First-principles data

rs-ZnO (16-f.u. supercell, 1 Zn replaced with Be), fully relaxed, R3m, pseudocubic setting, a ≤ b ≤ c by r2SCAN+rVV10 (remark: not checked against measurements; includes local shifts around the defects) => mean Zn polar displacement along the a axis 0.035 angstrom, site-averaged Zn polar displacement δb 0.035 angstrom, average polar displacement of Zn along c 0.035 angstrom, ionic polarisation using formal charges 17.2 μC/cm²